Calculated properties

a-InGaZnO4 cooled at a rate of 3 × 10¹² K/s, 24 Ga atoms, pristine structure from quench run 7 by r2SCAN meta-GGA (remark: not checked against measurements; a learned potential made the glass) → initial-state Ga 1s core-electron binding energy (CEBE) relative to the mean of all Ga atoms, averaged across the 17 with bonds to 4 O 0.01 eV, initial-state Ga 1s core-electron binding energy (CEBE) relative to the mean of all Ga atoms, averaged across the 7 with bonds to 5 O -0.03 eV